Calculated properties

## trigonal Mo<sub>2</sub>SSe<sub>3</sub> [P3m1], substitutional antimony impurity at the selenium site (site 3 of 3), 1 out of 12
PBE+D3(BJ) results
calculated max. energy gap near E<sub>F</sub>: 0.582 eV
calculated occupied-unoccupied gap: 0.000 eV

## monoclinic TiWS<sub>4</sub> [Cm]
r²SCAN+D3(BJ) results
mean density of states in a window of roughly ±0.4 eV centred on E<sub>F</sub>: 0.279 states/eV per atom

## (11-20)-oriented trigonal Al<sub>2</sub>AsSb surface [P3m1], 6.3-Å-thick slab
DFT (PBEsol) results
surface energy: 0.6 J/m^2

## monoclinic Na<sub>8</sub>Tl<sub>2</sub>Cl<sub>3</sub>F<sub>5</sub>Br<sub>2</sub> [Pm]
BLYP results
reciprocal of the direction-averaged inverse hole effective mass: 0.895 m₀